Li2AgCd (110) in #216, 9.1 Å thick layer by DFT-PBE → work function 3.78 eV
YCl in #166, nanosheet, thickness of 3 layers by DFT-PBE → work function 4.75 eV
WMoN2 (11-20) in #156, 8.7 Å thick layer by DFT-PBEsol → work function 4.24 eV
VGeSn (010) in #43, 11.2 Å thick layer by rVV10 → work function 4.40 eV